Computed values

1. HfZrO4 (space group Pc), interstitial H next to interstitial O, polar orthorhombic phase, Hf and Zr in alternate (001) planes, charge -1, at a 3-fold site of O, C1 symmetry, local vibrational mode: the highest of 3 found about its light atoms, mainly a stretch of O-H: r2SCAN (remark: further local modes may be missing) fraction of the mode's kinetic energy localized on the defect's H atom 0.94, fraction of the mode's kinetic energy localized on the defect's O atom 0.06
2. wurtzite gallium mononitride (space group P63mc), Ge on the Ga site next to Li on the Ga site (Ge_{Ga}–Li_{Ga}), charge -1, Cs symmetry, local vibrational mode: the 7th highest of 8, in a phonon gap: r2SCAN fraction of the mode's kinetic energy localized on the defect's Li atom 0.41, squared amplitude of the normalised mass-weighted eigenvector on one N atom at a distance of 2.08 Å from the defect Li 0.23, kinetic energy fraction of the mode localized on a Ge atom near the defect 0.06, squared amplitude of the normalised mass-weighted eigenvector on one N atom at a distance of 2.02 Å from the defect Li 0.04, tilt of the defect Li atom's oscillation direction away from the c-axis 65 °